Calculated properties

stannite-type Cu₂CdSnS₄ by DFT-r2SCAN => calculated density 4.76 g/cc, formation energy ΔEcp relative to the most competing phases 6 meV per atom, energy of cohesion 3.52 eV atom⁻¹; vs experimental value: density = 4.75 g/cm³ (tetragonal, experimental)
NaBaTl7 [P-6m2] by DFT-r2SCAN => calculated density 9.55 g/cc, formation energy ΔEcp relative to the most competing phases 21 meV per atom, energy of cohesion 2.17 eV atom⁻¹, D(EF) 0.24 per eV per atom
Rb3BaSbTe [P-6m2] by r²SCAN+rVV10 => calculated density 4.41 g/cc, energy of cohesion 2.75 eV atom⁻¹
PbGeTe₂ [R3̄m] by r²SCAN+rVV10 => calculated density 7.35 g/cc, energy of cohesion 3.25 eV atom⁻¹
Ti₂Nb₄ReBi [Pmmm] by DFT-r2SCAN => calculated density 10.02 g/cc, formation energy ΔEcp relative to the most competing phases 104 meV per atom, energy of cohesion 5.72 eV atom⁻¹, D(EF) 0.72 per eV per atom
Sb₃AsO₆ [P1̄] by r²SCAN+rVV10 => calculated density 5.37 g/cc, energy of cohesion 4.25 eV atom⁻¹
Y2(CN2)3 [C2/m] by DFT-r2SCAN => calculated density 2.74 g/cc, formation energy ΔEcp relative to the most competing phases 13 meV per atom
Ta₅As₄ [I4/m] by DFT-r2SCAN => calculated density 12.00 g/cc, formation energy ΔEcp relative to the most competing phases -13 meV per atom, energy of cohesion 6.29 eV atom⁻¹, D(EF) 0.29 per eV per atom
RaPb₂Cl₆ [P321] by vdW-DF-cx => calculated density 5.58 g/cc, formation energy ΔEcp relative to the most competing phases 28 meV per atom
TaCO4 [Cmmm] by r²SCAN+rVV10 => calculated density 4.70 g/cc, formation energy ΔEcp relative to the most competing phases 84 meV per atom, energy of cohesion 6.84 eV atom⁻¹
La₂Cu₂In [P4/mbm] by DFT-r2SCAN => calculated density 7.11 g/cc, formation energy ΔEcp relative to the most competing phases 2 meV per atom, energy of cohesion 3.98 eV atom⁻¹, D(EF) 0.69 per eV per atom
Sc₆WO₁₂ [R3̄] by DFT-r2SCAN => calculated density 4.98 g/cc, formation energy ΔEcp relative to the most competing phases -10 meV per atom, energy of cohesion 7.05 eV atom⁻¹